Within r²SCAN, NbMoC (space group Fdd2) is found to have a modulus of rigidity (G) of 142 GPa, a Young's modulus of 364 GPa, a Poisson's ratio of 0.28, a calculated density of 8.46 g/cm3, a bulk modulus −V(∂P/∂V) of 273 GPa and a universal elastic anisotropy (AU) of 0.06. TiPdBi (space group I4/mmm) was studied in r²SCAN, where its modulus of rigidity (G) equals 25.8 GPa, its Young's modulus equals 70.5 GPa, its Poisson's ratio equals 0.37, its calculated density equals 9.93 g/cm3, its bulk modulus −V(∂P/∂V) equals 89.4 GPa and its universal elastic anisotropy (AU) equals 3.9. Ga2Rh2YLa (space group P-3m1) was studied in r²SCAN, where its ρλ figure of merit along the worst transport axis equals 23.5 ×10⁻¹⁶ Ω m². Mn5Pd4Au (space group P4/mmm) was studied in r²SCAN, where its largest magnetic moment from the spin density integrated over an atomic sphere equals 4.15 μB. Within r²SCAN+U shifted to the HSE06 gap, Ta4FeNiO12 (space group Cmmm) is found to have a theoretical absorption onset relative to the band gap of 0.40 eV, an optical absorption edge at 10 μm⁻¹ (direct transitions only) of 4.27 eV, a direct-transition absorption coefficient α(589 nm) of 0.00 per μm and a maximum theoretical PV efficiency for a 0.5-micrometer-thick absorber (direct absorption only) of 4.3 %. Nb2PaRbO8 (space group P-3m1) was studied in r²SCAN, where its E_form equals -3.0 eV/atom. Within r²SCAN+rVV10, ordered Cs1.5Rb0.5AgAs (space group Pm) is found to have a splitting of the top two valence bands of 0.39 eV. Within r²SCAN+rVV10, InBi3Te4 (space group I4/mmm) is found to have a lightness in the CIE L*a*b* color space of 87, a redness (a*) of 0.00, a b* value of -3 and a chroma C* of 3. TiFeRhGa (space group F-43m) was studied in r²SCAN, where its E_form equals -0.6 eV/atom. Al2MnPo4 (space group I-42m) was studied in r²SCAN+rVV10, where its electron DOS mass mde equals 0.12 m_e, its conduction-band effective DOS at 300 K equals 1.1e+18 cm⁻³, its spacing of the two lowest conduction bands in the spin channel of the CBM equals 0.26 eV, its hole eff. mass equals 0.68 m_e, its mh* (DOS) equals 4.9 m_e and its effective density of states in the valence band at 300 K equals 2.8e+20 cm⁻³. Ir6LaGe3Si (space group P-6m2) was studied in r²SCAN, where its plasma energy ħω_p equals 2.72 eV, its √⟨v_F²⟩ equals 3.52 ×10⁵ m/s, its bulk resistivity × electron mean free path equals 26.9 ×10⁻¹⁶ Ω m², its plasma frequency along the direction where it is lowest equals 2.49 eV, its Drude plasma energy (maximum over directions) equals 3.11 eV and its product of resistivity and electron mean free path along the most favourable axis equals 23.9 ×10⁻¹⁶ Ω m². GaZr4Ge7 (space group I-4m2) was studied in r²SCAN, where its lightness in the CIE L*a*b* color space equals 80, its redness (a*) equals 0.00, its b* value equals 0.00 and its chroma C* equals 1.